Simulation summary

At the r²SCAN+U level, Ni2ScNbO6 in P21 shows a largest atomic magnetic moment of 1.66 μB, a magnetisation μ_0M of 0.00 T and an energy gain of the FM state over the most stable alternative spin configuration of -82 meV per magnetic atom.
According to HSE06 hybrid DFT, NiMn2Te4 in P2_1/c, monoclinic has a computed minimum direct band gap of 1.85 eV and a computed E_g (with SOC) of 1.66 eV.